Computed values

- Sc2Sr2BaO6(101) surface (#139), 8.0 Å thick: SCAN+rVV10 theoretical band gap 3.22 eV
- GaNiPdBa(11-20) surface (#160), 6.4 Å thick: vdW-DF-cx theoretical band gap 0.00 eV
- BaSrNi2Pb6 (Amm2): HSE06 theoretical band gap 0.00 eV
- PtVB (#63): mBEEF theoretical band gap 0.00 eV
- Cs2GeCl5Br (#107): PBEsol theoretical band gap 1.73 eV
- Ni3Pt2Co2(100) surface (#12), 12.0 Å thick: HSE06 theoretical band gap 0.00 eV
- Al3Ir(100) surface (#136), 16.3 Å thick: v2-sregTM theoretical band gap 0.00 eV
- Hf2Pt3Pd (P4mm), (110) surface, 7.2 Å film: HSE12s theoretical band gap 0.00 eV
- BaPd2P4 (I4/mmm), (100) surface, 10.2 Å film: HSE06 theoretical band gap 0.00 eV
- PuCs2O2Cl4(001) surface (#12), 5.9 Å thick: HSE06 theoretical band gap 2.92 eV
- CaHf2Ir2 (I4/mmm): HSE06 theoretical band gap 0.00 eV
- Zn2Ta3N(001) surface (#213), 5.2 Å thick: HSE06 (remark: doubtful: the gap is so narrow that the bands may be crossed or inverted) theoretical band gap 0.12 eV